Relaxed structures from a DFT study of a Ge dangling bond (backed by two Si and one Ge) near the interface of SiO2 on relaxed Si0.5Ge0.5(001)

They can include metastable forms and reference structures, such as a clean host or a free molecule. Learned potentials proposed many of the starting structures, and made any amorphous part.

A reaction's end (Ge47H6NO72Si89, net moment 1 μB), relaxed in r2SCAN:
215
Lattice="11.1006 0 0 0 11.1006 0 0.0499 0.6202 30.3851" pbc="T T T"
Si 4.469 5.485 0.249
O 10.517 5.537 0.156
H 2.409 8.731 0.31
O 10.921 0.377 0.362
Ge 6.612 1.222 0.531
O 5.39 9.229 0.459
O 3.535 10.989 0.454
Ge 1.654 7.437 0.576
Si 6.67 6.331 0.736
Si 0.951 1.478 0.803
Si 9.872 10.311 0.85
Si 9.567 4.46 0.913
Si 2.69 0.327 1.831
Si 5.907 8.339 1.755
Ge 5.573 2.982 1.92
Si 2.789 5.777 1.932
Ge 11.077 8.576 2.002
Si 8.191 0.229 2.082
Ge 10.99 3.044 2.129
Si 8.201 5.634 2.325
Ge 4.233 7.206 3.239
Ge 4.101 1.612 3.294
Si 6.968 9.795 3.349
Si 1.478 9.908 3.307
Si 1.433 4.4 3.357
Ge 9.657 7.19 3.416
Ge 9.588 1.608 3.483
Si 6.901 4.188 3.548
Ge 5.498 0.104 4.682
Ge 0.021 0.151 4.721
Si 2.771 3.003 4.737
Si 2.832 8.555 4.697
Ge 5.496 5.704 4.751
Ge 11.098 5.739 4.754
Si 8.325 8.547 4.825
Si 8.299 2.946 4.94
Ge 1.408 1.585 6.123
Ge 1.448 7.147 6.105
Ge 6.952 7.1 6.149
Si 4.122 9.894 6.139
Ge 6.913 1.481 6.173
Si 4.103 4.353 6.155
Si 9.704 4.368 6.185
Si 9.714 9.907 6.156
Si 2.765 0.158 7.515
Ge 0.016 2.99 7.54
Ge 5.531 2.972 7.527
Si 2.749 5.711 7.527
Si 8.321 5.71 7.546
Ge 0.028 8.541 7.53
Ge 5.545 8.541 7.521
Si 8.33 11.228 7.547
Ge 4.12 1.562 8.921
Ge 9.693 1.56 8.912
Si 1.412 4.35 8.926
Si 6.969 4.326 8.915
Ge 4.128 7.117 8.901
Ge 9.688 7.122 8.917
Si 1.429 9.901 8.93
Si 6.964 9.884 8.92
Si 2.779 2.992 10.298
Si 8.344 2.97 10.293
Ge 5.542 5.696 10.284
Ge 11.085 5.684 10.305
Si 2.787 8.522 10.305
Si 8.309 8.528 10.292
Ge 5.566 11.261 10.306
Ge 11.116 11.258 10.319
Ge 1.44 1.599 11.712
Ge 6.994 1.586 11.707
Si 4.136 4.343 11.681
Si 9.686 4.313 11.7
Ge 1.423 7.08 11.68
Ge 6.951 7.111 11.682
Si 4.162 9.883 11.676
Si 9.67 9.882 11.656
Si 8.303 5.677 13.042
Ge 11.059 8.487 13.001
Si 2.837 11.268 13.044
Ge 0.023 3.008 13.127
Ge 5.589 3.051 13.072
Si 2.761 5.649 13.092
Ge 5.532 8.511 13.094
Si 8.357 11.246 13.071
Si 1.381 9.886 14.278
Ge 4.253 1.58 14.439
Ge 9.703 7.007 14.418
Si 7.02 9.845 14.428
Ge 9.698 1.578 14.482
Si 6.93 4.45 14.519
Ge 4.067 7.089 14.474
Si 1.448 4.32 14.58
Si 2.617 8.521 15.729
Si 8.315 3.037 15.808
Si 8.386 8.465 15.776
Ge 0.072 11.218 15.782
Ge 5.71 11.239 15.828
Si 2.82 2.864 15.909
Ge 0.045 5.745 15.97
Ge 5.507 5.838 15.968
Ge 3.74 10.251 16.87
Si 2.001 0.842 16.981
Si 10.187 9.411 16.968
Si 0.83 7.757 17.093
Si 7.14 1.56 17.163
Ge 9.807 4.164 17.329
Si 4.221 4.257 17.254
Si 6.951 7.318 17.261
H 10.796 3.093 17.81
O 8.377 0.936 18.084
O 7.621 6.211 18.242
O 6.373 8.485 18.28
H 3.92 9.865 18.331
Si 5.497 2.624 18.414
O 3.263 5.062 18.368
O 9.801 9.849 18.517
O 1.82 0.726 18.644
O 1.057 7.647 18.741
O 4.319 1.547 18.808
Si 8.79 5.463 19.066
Si 8.914 11.01 19.212
O 0.855 5.172 19.513
Si 2.888 1.534 19.56
O 2.214 2.984 19.632
Si 2.339 4.565 19.606
O 9.826 6.605 19.602
O 6.179 3.069 19.819
Si 0.327 6.675 19.81
Si 6.548 9.101 19.768
O 7.581 10.337 19.85
O 9.839 0.672 20.324
O 5.103 9.612 20.322
O 8.104 4.761 20.366
O 7.073 7.954 20.804
Si 6.664 4.197 20.853
O 5.535 5.356 20.851
O 3.178 1.002 21.043
O 2.943 4.991 21.034
O 3.878 7.401 21.061
O 0.684 7.12 21.316
Si 4.176 5.883 21.53
Si 4.317 8.879 21.544
Si 10.42 11.402 21.799
O 3.017 9.698 22.018
O 9.954 9.876 22.018
O 0.925 11.419 22.042
Si 2.521 11.233 22.224
O 6.794 3.481 22.285
Si 6.857 7.921 22.411
O 5.434 8.661 22.726
O 9.755 1.267 22.903
O 6.895 6.399 22.942
Si 0.538 6.846 22.895
O 4.22 5.758 23.141
O 10.997 5.403 23.229
O 8.023 8.655 23.205
Si 9.556 9.067 23.345
O 1.958 6.964 23.638
O 10.623 7.899 23.553
O 3.085 0.597 23.665
Si 6.498 3.071 23.814
O 5.12 2.253 23.968
O 7.643 2.047 24.297
Si 9.25 1.961 24.27
O 9.85 3.432 24.325
Si 3.245 6.287 24.322
Si 10.131 4.981 24.53
Si 7.173 5.923 24.47
Si 4.009 1.372 24.744
O 6.507 4.455 24.681
O 8.762 5.822 24.668
O 9.575 9.953 24.659
O 3.972 7.443 25.182
O 2.903 5.04 25.274
O 3.045 2.417 25.505
O 6.579 7.069 25.461
O 9.73 1.205 25.614
O 10.962 5.223 25.892
Si 10.113 10.769 25.902
O 4.676 11.474 25.851
O 0.621 10.618 26.042
Si 5.215 7.552 26.206
Si 3.218 3.818 26.273
O 5.205 9.061 26.814
O 4.689 3.913 26.945
Si 4.471 10.487 27.135
O 9.428 10.19 27.249
O 2.875 10.282 27.338
O 5.005 6.476 27.393
Si 1.405 10.918 27.433
O 2.207 3.868 27.509
Si 10.69 5.13 27.479
O 1.353 1.404 27.677
O 9.183 5.626 27.818
O 10.85 3.592 28.012
Si 5.258 4.99 28.003
O 6.825 4.666 28.18
O 0.645 6.126 28.218
Si 1.192 2.886 28.273
Si 10.121 9.707 28.628
O 0.576 10.203 28.625
O 5.005 11.098 28.558
H 3.814 7.346 28.743
O 10.189 8.115 28.818
Si 8.041 5.406 28.939
O 4.521 4.935 29.449
Si 0.201 7.1 29.45
O 7.474 6.788 29.616
H 7.417 2.338 29.692
N 3.944 7.495 29.732
O 1.55 2.841 29.839
O 9.279 10.352 29.842
H 4.376 8.395 29.886
O 8.645 4.453 30.12
Si 5.053 11.293 30.195

A reaction's end (Ge47H6NO72Si89, net moment 1 μB), relaxed in r2SCAN:
215
Lattice="11.1006 0 0 0 11.1006 0 0.0499 0.6202 30.3851" pbc="T T T"
O 10.303 5.541 0.09
O 10.997 0.351 0.308
O 5.445 9.189 0.402
O 3.552 10.88 0.475
Ge 6.668 1.183 0.555
Ge 1.512 7.13 0.6
Si 4.707 4.785 0.731
Si 0.99 1.469 0.808
Si 6.616 6.288 0.754
Si 9.942 10.294 0.816
Si 9.471 4.413 0.926
Si 5.904 8.301 1.73
Si 2.733 0.329 1.857
Ge 5.639 2.951 1.933
Si 2.89 5.677 1.937
Ge 0.081 8.607 1.968
Si 8.253 0.165 2.052
Ge 10.983 3.034 2.1
Si 8.185 5.641 2.349
Ge 4.245 7.201 3.237
Ge 4.152 1.595 3.31
Si 1.456 4.357 3.341
Si 7.01 9.744 3.316
Si 1.552 9.907 3.326
Ge 9.73 7.166 3.378
Ge 9.604 1.578 3.47
Si 6.926 4.174 3.579
Ge 5.551 11.174 4.648
Ge 0.038 0.121 4.698
Si 2.794 2.981 4.724
Ge 0.043 5.712 4.732
Ge 5.499 5.678 4.742
Si 2.865 8.547 4.708
Si 8.377 8.522 4.785
Si 8.331 2.924 4.928
Ge 1.438 1.552 6.105
Ge 1.474 7.128 6.099
Ge 6.99 7.072 6.115
Si 4.171 9.886 6.125
Si 9.737 9.883 6.141
Ge 6.946 1.455 6.162
Si 4.111 4.336 6.152
Si 9.739 4.346 6.165
Ge 0.045 2.971 7.517
Ge 5.554 2.952 7.503
Si 2.769 5.692 7.519
Si 8.352 5.68 7.518
Ge 0.051 8.524 7.514
Ge 5.589 8.53 7.494
Si 2.8 11.231 7.494
Si 8.358 11.205 7.53
Ge 4.138 1.549 8.905
Ge 9.715 1.545 8.893
Si 1.431 4.332 8.914
Si 6.993 4.308 8.893
Ge 4.157 7.109 8.876
Ge 9.705 7.104 8.898
Si 1.456 9.883 8.91
Si 6.99 9.87 8.908
Si 2.798 2.982 10.283
Si 8.363 2.955 10.273
Ge 5.564 5.681 10.259
Ge 11.1 5.666 10.289
Si 2.81 8.51 10.284
Si 8.329 8.514 10.277
Ge 0.037 11.242 10.297
Ge 5.586 11.246 10.288
Si 9.69 9.869 11.64
Ge 1.456 1.586 11.695
Ge 7.01 1.574 11.691
Si 4.154 4.335 11.665
Si 9.698 4.299 11.686
Ge 1.441 7.067 11.662
Ge 6.967 7.098 11.667
Si 4.177 9.874 11.66
Si 8.315 5.663 13.03
Ge 11.075 8.475 12.989
Si 2.849 11.255 13.029
Ge 0.035 2.995 13.113
Ge 5.605 3.044 13.058
Si 2.777 5.637 13.079
Ge 5.545 8.501 13.079
Si 8.372 11.233 13.056
Si 1.394 9.877 14.269
Ge 4.258 1.578 14.424
Ge 9.709 6.997 14.41
Si 7.028 9.839 14.415
Ge 9.707 1.569 14.473
Si 6.94 4.444 14.514
Ge 4.076 7.084 14.464
Si 1.456 4.312 14.566
Si 2.627 8.514 15.726
Si 8.323 3.029 15.805
Si 8.384 8.453 15.769
Ge 0.082 11.208 15.774
Ge 5.711 11.237 15.812
Si 2.824 2.86 15.9
Ge 0.055 5.736 15.964
Ge 5.512 5.834 15.963
Si 10.191 9.395 16.95
Ge 3.747 10.248 16.867
Si 2.007 0.839 16.978
Si 0.838 7.75 17.093
Si 7.129 1.558 17.153
Si 4.218 4.259 17.25
Ge 9.819 4.155 17.328
Si 6.952 7.311 17.271
H 10.808 3.087 17.817
O 8.359 0.91 18.067
O 7.628 6.193 18.236
O 6.378 8.452 18.323
H 3.938 9.866 18.329
Si 5.493 2.632 18.413
O 3.274 5.068 18.379
O 9.789 9.821 18.499
O 1.824 0.735 18.643
O 1.057 7.655 18.747
O 4.324 1.553 18.835
Si 8.801 5.457 19.065
Si 8.906 10.986 19.188
Si 2.883 1.546 19.564
O 2.213 2.998 19.636
Si 2.353 4.578 19.622
O 0.871 5.193 19.55
O 9.828 6.608 19.601
O 6.166 3.112 19.813
Si 0.326 6.693 19.823
Si 6.549 9.086 19.804
O 7.587 10.319 19.86
O 9.851 0.657 20.277
O 8.11 4.775 20.376
O 5.104 9.612 20.352
Si 6.671 4.212 20.863
O 5.551 5.379 20.926
O 7.062 7.962 20.878
O 3.147 1.021 21.057
O 2.965 4.99 21.054
O 3.874 7.413 21.106
O 0.654 7.155 21.335
Si 4.175 5.896 21.578
Si 4.308 8.897 21.575
Si 10.398 11.386 21.76
O 3.013 9.723 22.047
O 9.89 9.873 21.991
O 0.895 11.39 22.047
Si 2.495 11.251 22.237
O 6.821 3.474 22.283
Si 6.825 7.945 22.482
O 9.719 1.266 22.839
O 5.405 8.696 22.779
Si 0.524 6.917 22.923
O 6.827 6.438 23.05
O 4.179 5.79 23.197
O 11.006 5.473 23.295
O 7.99 8.677 23.285
Si 9.521 9.112 23.354
O 1.953 7.087 23.646
O 10.605 7.964 23.585
O 3.032 0.647 23.684
Si 6.499 3.049 23.8
O 5.085 2.288 23.923
O 9.653 3.5 24.1
Si 9.202 1.977 24.184
O 7.592 1.958 24.278
Si 3.184 6.333 24.355
Si 10.056 4.982 24.505
Si 7.137 5.913 24.553
O 9.565 10.059 24.629
Si 3.984 1.433 24.732
O 6.548 4.407 24.703
O 8.74 5.896 24.718
O 2.694 5.074 25.229
O 3.926 7.394 25.32
O 9.796 1.318 25.544
O 3.062 2.489 25.526
O 6.501 6.957 25.628
O 4.67 11.55 25.846
O 10.845 4.979 25.908
Si 10.143 10.874 25.853
O 0.652 10.679 25.979
Si 3.112 3.916 26.261
Si 5.17 7.571 26.338
O 5.247 9.137 26.769
O 4.55 4.215 26.929
Si 4.503 10.543 27.11
O 9.483 10.304 27.219
O 2.903 10.271 27.299
Si 1.431 10.916 27.376
O 2.101 3.873 27.495
Si 10.566 4.963 27.489
O 1.381 1.376 27.707
O 4.926 6.713 27.696
O 9.066 5.478 27.826
O 10.782 3.466 28.107
Si 5.111 5.147 28.122
O 0.513 6.008 28.17
Si 1.176 2.852 28.308
O 6.654 4.691 28.261
O 0.643 10.112 28.549
Si 10.154 9.7 28.561
O 4.995 11.135 28.554
O 10.166 8.096 28.672
Si 7.936 5.35 28.977
H 2.627 8.927 29.007
Si 0.056 7 29.364
O 4.368 4.973 29.548
O 7.436 6.763 29.641
H 7.407 2.269 29.666
O 9.357 10.313 29.812
O 1.621 2.827 29.851
H 3.839 8.41 30.004
N 2.912 8.833 29.978
O 8.525 4.386 30.16
Si 5.108 11.284 30.201
H 3.006 9.783 30.353

A reaction's end (Ge47H6NO72Si89, net moment 1 μB), relaxed in r2SCAN:
215
Lattice="11.1006 0 0 0 11.1006 0 0.0499 0.6202 30.3851" pbc="T T T"
O 10.327 5.544 0.086
O 10.997 0.351 0.335
O 5.6 9.281 0.413
Ge 6.686 1.19 0.517
Ge 1.641 7.2 0.473
O 3.613 10.988 0.477
Si 4.683 4.771 0.73
Si 0.997 1.471 0.809
Si 6.6 6.294 0.758
Si 9.958 10.273 0.817
Si 9.486 4.43 0.914
Si 5.878 8.32 1.709
Si 2.755 0.329 1.834
Ge 5.652 2.931 1.926
Si 2.834 5.692 1.92
Ge 0.139 8.559 1.917
Si 8.249 0.156 2.05
Ge 10.98 3.034 2.101
Si 8.19 5.65 2.341
Ge 4.224 7.197 3.208
Ge 4.155 1.59 3.31
Si 1.452 4.352 3.343
Ge 9.751 7.174 3.35
Si 7.003 9.734 3.318
Si 1.557 9.898 3.295
Ge 9.605 1.569 3.46
Si 6.934 4.173 3.569
Ge 0.051 0.121 4.692
Si 2.801 2.976 4.731
Ge 0.038 5.712 4.732
Ge 5.501 5.69 4.734
Si 2.867 8.532 4.702
Ge 5.553 11.172 4.658
Si 8.392 8.518 4.777
Si 8.332 2.916 4.93
Ge 1.442 1.548 6.107
Ge 1.472 7.124 6.099
Ge 7 7.074 6.108
Si 4.173 9.874 6.124
Si 9.746 9.882 6.139
Ge 6.944 1.455 6.166
Si 4.121 4.337 6.15
Si 9.74 4.342 6.166
Ge 5.555 2.95 7.512
Ge 0.049 2.962 7.522
Si 2.772 5.693 7.524
Si 8.348 5.681 7.525
Ge 0.052 8.519 7.521
Ge 5.595 8.517 7.498
Si 2.801 11.23 7.503
Si 8.361 11.203 7.534
Ge 4.142 1.544 8.912
Ge 9.72 1.539 8.899
Si 1.434 4.328 8.918
Si 6.993 4.305 8.902
Ge 4.162 7.102 8.883
Ge 9.706 7.1 8.904
Si 1.455 9.878 8.918
Si 6.994 9.863 8.911
Si 8.366 2.949 10.281
Si 2.799 2.973 10.292
Ge 5.565 5.677 10.273
Ge 11.102 5.662 10.296
Si 2.813 8.502 10.293
Si 8.331 8.507 10.286
Ge 0.039 11.238 10.309
Ge 5.589 11.241 10.296
Ge 1.455 1.583 11.706
Ge 7.012 1.569 11.699
Si 4.155 4.329 11.674
Si 9.7 4.295 11.693
Ge 1.441 7.062 11.67
Ge 6.968 7.095 11.678
Si 4.179 9.869 11.668
Si 9.691 9.864 11.651
Si 8.317 5.659 13.038
Ge 11.076 8.468 12.999
Si 2.85 11.251 13.038
Ge 0.035 2.992 13.123
Ge 5.606 3.036 13.067
Si 2.776 5.633 13.087
Ge 5.545 8.497 13.089
Si 8.373 11.229 13.066
Si 1.394 9.873 14.277
Ge 4.259 1.571 14.432
Ge 9.711 6.99 14.419
Si 7.028 9.835 14.424
Ge 9.706 1.566 14.483
Si 6.941 4.438 14.52
Ge 4.076 7.079 14.471
Si 1.455 4.308 14.576
Si 2.627 8.509 15.733
Si 8.322 3.026 15.813
Si 8.384 8.448 15.775
Ge 0.082 11.204 15.781
Ge 5.711 11.231 15.821
Si 2.825 2.854 15.906
Ge 0.054 5.731 15.976
Ge 5.512 5.829 15.968
Ge 3.747 10.242 16.875
Si 2.008 0.834 16.984
Si 10.189 9.392 16.957
Si 0.837 7.747 17.099
Si 7.127 1.554 17.16
Ge 9.816 4.15 17.34
Si 4.216 4.255 17.256
Si 6.949 7.308 17.275
H 10.806 3.081 17.822
O 8.359 0.905 18.066
O 7.625 6.187 18.235
O 6.373 8.45 18.322
H 3.937 9.861 18.335
Si 5.491 2.63 18.422
O 3.265 5.069 18.372
O 9.784 9.816 18.503
O 1.824 0.731 18.647
O 4.322 1.552 18.841
O 1.057 7.656 18.751
Si 8.797 5.458 19.072
Si 8.903 10.983 19.193
O 0.863 5.192 19.543
Si 2.879 1.547 19.57
O 2.208 2.998 19.626
Si 2.346 4.579 19.618
O 9.825 6.612 19.596
O 6.175 3.11 19.814
Si 0.322 6.693 19.827
Si 6.542 9.085 19.805
O 7.579 10.319 19.857
O 9.847 0.656 20.278
O 5.096 9.61 20.348
O 8.106 4.78 20.383
Si 6.666 4.216 20.868
O 5.54 5.377 20.914
O 7.055 7.96 20.874
O 2.957 4.992 21.048
O 3.139 1.027 21.063
O 3.868 7.412 21.106
O 0.648 7.151 21.337
Si 4.168 5.895 21.576
Si 4.3 8.897 21.576
Si 10.391 11.386 21.765
O 3.005 9.725 22.042
O 9.886 9.87 21.988
O 0.888 11.394 22.05
Si 2.488 11.253 22.243
O 6.81 3.481 22.287
Si 6.819 7.944 22.481
O 9.704 1.266 22.837
O 5.4 8.699 22.775
Si 0.517 6.912 22.926
O 6.815 6.435 23.042
O 4.174 5.78 23.192
O 10.993 5.469 23.291
O 7.988 8.671 23.279
Si 9.517 9.111 23.354
O 1.949 7.073 23.642
O 10.603 7.965 23.584
O 3.03 0.645 23.686
Si 6.485 3.054 23.805
O 5.066 2.304 23.919
O 9.631 3.5 24.092
Si 9.185 1.976 24.184
O 7.574 1.956 24.275
Si 3.177 6.316 24.354
Si 10.04 4.981 24.501
Si 7.127 5.918 24.551
O 9.557 10.064 24.622
Si 3.983 1.43 24.737
O 6.539 4.411 24.707
O 8.73 5.902 24.708
O 2.685 5.05 25.215
O 3.916 7.373 25.319
O 9.781 1.319 25.542
O 3.054 2.471 25.543
O 6.493 6.968 25.617
O 4.693 11.55 25.831
O 10.826 4.976 25.904
Si 10.133 10.874 25.852
O 0.639 10.682 25.977
Si 3.099 3.905 26.265
Si 5.159 7.572 26.334
O 5.219 9.139 26.749
O 4.536 4.212 26.933
Si 4.495 10.552 27.104
O 9.468 10.299 27.213
O 2.897 10.326 27.283
Si 1.416 10.924 27.379
O 2.083 3.876 27.494
Si 10.548 4.981 27.487
O 1.331 1.388 27.704
O 4.938 6.709 27.691
O 9.043 5.492 27.815
O 10.759 3.488 28.116
Si 5.104 5.146 28.12
O 0.498 6.026 28.152
Si 1.148 2.861 28.307
O 6.641 4.676 28.278
H 7.263 9.073 28.497
O 0.624 10.129 28.55
O 5.011 11.148 28.535
Si 10.143 9.703 28.559
O 10.157 8.103 28.697
Si 7.926 5.351 28.975
Si 0.084 7.019 29.366
O 4.353 4.986 29.546
H 2.74 9.489 29.509
O 7.411 6.756 29.647
H 3.688 8.174 29.608
H 7.491 2.313 29.684
O 1.602 2.839 29.849
O 9.352 10.335 29.809
O 8.531 4.401 30.158
N 3.099 8.797 30.155
Si 5.112 11.294 30.177

A reaction's end (Ge47H6NO72Si89, net moment 1 μB), relaxed in r2SCAN:
215
Lattice="11.1006 0 0 0 11.1006 0 0.0499 0.6202 30.3851" pbc="T T T"
O 10.445 5.537 0.155
O 10.959 0.377 0.329
O 5.392 9.185 0.402
O 3.535 10.937 0.444
Ge 6.648 1.18 0.548
Ge 1.785 7.373 0.479
Si 4.705 4.783 0.721
Si 0.971 1.478 0.81
Si 6.623 6.299 0.768
Si 9.932 10.292 0.828
Si 9.529 4.448 0.936
Si 5.86 8.31 1.739
Si 2.705 0.304 1.828
Ge 5.615 2.933 1.939
Si 2.851 5.727 1.881
Ge 0.073 8.571 1.94
Si 8.233 0.169 2.06
Ge 10.982 3.033 2.129
Si 8.195 5.648 2.353
Ge 4.224 7.18 3.233
Ge 4.107 1.585 3.298
Si 1.455 4.386 3.326
Si 6.976 9.754 3.322
Si 1.512 9.895 3.302
Ge 9.695 7.198 3.389
Ge 9.596 1.572 3.477
Si 6.926 4.167 3.569
Ge 0.028 0.116 4.709
Si 2.77 2.988 4.725
Ge 0.02 5.729 4.725
Si 2.847 8.536 4.695
Ge 5.519 11.186 4.657
Ge 5.5 5.679 4.753
Si 8.338 8.522 4.808
Si 8.32 2.92 4.938
Ge 1.416 1.56 6.11
Ge 1.454 7.132 6.1
Ge 6.964 7.08 6.139
Si 4.145 9.879 6.124
Si 9.713 9.886 6.15
Ge 6.923 1.461 6.167
Si 4.102 4.332 6.153
Si 9.727 4.355 6.164
Ge 0.027 2.973 7.527
Ge 5.537 2.953 7.517
Si 2.753 5.696 7.522
Si 8.335 5.689 7.531
Ge 0.031 8.524 7.523
Ge 5.555 8.525 7.513
Si 2.778 11.238 7.502
Si 8.335 11.209 7.541
Ge 4.125 1.545 8.914
Ge 9.698 1.548 8.902
Si 1.416 4.334 8.92
Si 6.977 4.311 8.903
Ge 4.132 7.106 8.893
Ge 9.692 7.105 8.91
Si 1.436 9.885 8.919
Si 6.969 9.868 8.916
Si 2.784 2.979 10.291
Si 8.348 2.957 10.287
Ge 5.549 5.685 10.274
Ge 11.089 5.669 10.301
Si 2.789 8.508 10.301
Si 8.314 8.514 10.287
Ge 0.022 11.246 10.309
Ge 5.57 11.246 10.302
Si 9.675 9.872 11.649
Ge 1.442 1.589 11.706
Ge 6.996 1.576 11.701
Si 4.141 4.334 11.674
Si 9.687 4.302 11.696
Ge 1.423 7.069 11.678
Ge 6.953 7.102 11.678
Si 4.162 9.873 11.673
Si 8.305 5.668 13.04
Ge 11.06 8.479 13
Si 2.837 11.259 13.041
Ge 0.024 2.999 13.124
Ge 5.591 3.044 13.068
Si 2.764 5.64 13.088
Ge 5.533 8.503 13.092
Si 8.36 11.238 13.066
Si 1.381 9.88 14.278
Ge 4.25 1.577 14.435
Ge 9.699 7.002 14.419
Si 7.018 9.842 14.425
Ge 9.697 1.571 14.481
Si 6.929 4.445 14.519
Ge 4.066 7.084 14.472
Si 1.447 4.314 14.576
Si 2.617 8.516 15.73
Si 8.314 3.033 15.809
Si 8.38 8.463 15.778
Ge 0.072 11.213 15.783
Ge 5.706 11.238 15.825
Si 2.817 2.861 15.908
Ge 0.047 5.742 15.97
Ge 5.506 5.837 15.968
Ge 3.739 10.248 16.872
Si 2 0.84 16.985
Si 10.184 9.405 16.968
Si 0.83 7.755 17.098
Si 7.131 1.56 17.163
Ge 9.808 4.161 17.329
Si 4.216 4.258 17.253
Si 6.943 7.321 17.268
H 10.796 3.092 17.818
O 8.365 0.927 18.08
O 7.623 6.212 18.24
O 6.364 8.474 18.305
H 3.921 9.863 18.334
Si 5.491 2.63 18.417
O 3.268 5.067 18.377
O 9.792 9.84 18.517
O 1.82 0.733 18.649
O 1.059 7.651 18.748
O 4.322 1.548 18.827
Si 8.794 5.467 19.062
Si 8.905 11.003 19.207
O 0.861 5.18 19.529
Si 2.885 1.541 19.566
O 2.216 2.993 19.639
Si 2.346 4.574 19.617
O 9.828 6.611 19.6
O 6.164 3.101 19.819
Si 0.327 6.682 19.818
Si 6.539 9.101 19.788
O 7.577 10.333 19.858
O 9.835 0.674 20.31
O 5.095 9.622 20.342
O 8.103 4.778 20.367
O 7.056 7.965 20.843
Si 6.665 4.218 20.855
O 5.538 5.379 20.893
O 2.95 4.998 21.047
O 3.16 1.015 21.056
O 3.867 7.417 21.087
O 0.672 7.126 21.329
Si 4.169 5.9 21.557
Si 4.303 8.898 21.565
Si 10.402 11.401 21.788
O 3.007 9.72 22.044
O 9.925 9.875 22.001
O 0.904 11.419 22.053
Si 2.502 11.252 22.238
O 6.82 3.496 22.281
Si 6.832 7.945 22.449
O 5.409 8.686 22.758
O 9.727 1.265 22.887
Si 0.527 6.873 22.912
O 6.855 6.431 23
O 4.194 5.789 23.173
O 7.995 8.684 23.244
O 11.007 5.426 23.272
Si 9.534 9.088 23.343
O 10.594 7.916 23.556
O 3.054 0.638 23.682
O 1.947 7.036 23.652
Si 6.494 3.074 23.799
O 5.084 2.307 23.917
Si 9.207 1.964 24.242
O 9.741 3.462 24.243
O 7.596 2.001 24.283
Si 3.206 6.315 24.344
Si 10.092 4.984 24.532
Si 7.154 5.925 24.513
O 9.583 10.001 24.637
Si 4.003 1.427 24.729
O 6.527 4.438 24.693
O 8.751 5.868 24.689
O 2.784 5.055 25.247
O 3.942 7.411 25.275
O 3.069 2.458 25.541
O 9.723 1.247 25.599
O 6.536 7.013 25.555
O 4.722 11.546 25.823
O 10.9 5.128 25.917
Si 10.125 10.812 25.879
O 0.64 10.684 25.992
Si 3.162 3.882 26.279
Si 5.196 7.578 26.279
O 5.228 9.127 26.771
O 4.617 4.113 26.947
Si 4.514 10.558 27.096
O 9.481 10.199 27.229
O 2.905 10.345 27.269
Si 1.418 10.954 27.386
O 2.152 3.886 27.513
Si 10.625 5.076 27.503
O 4.981 6.643 27.592
O 1.34 1.418 27.697
O 9.12 5.584 27.837
O 10.804 3.553 28.073
Si 5.19 5.099 28.087
O 6.738 4.687 28.245
O 0.594 6.073 28.212
Si 1.171 2.894 28.305
O 5.011 11.131 28.544
Si 10.174 9.688 28.601
O 0.648 10.15 28.563
H 2.968 8.917 28.682
O 10.22 8.1 28.803
H 3.599 7.409 28.877
Si 7.99 5.397 28.976
N 3.346 8.265 29.364
O 4.429 5.01 29.513
Si 0.195 7.048 29.46
O 7.424 6.784 29.645
H 7.404 2.304 29.683
H 4.193 8.67 29.761
O 9.343 10.351 29.808
O 1.586 2.855 29.855
O 8.588 4.439 30.153
Si 5.067 11.284 30.194
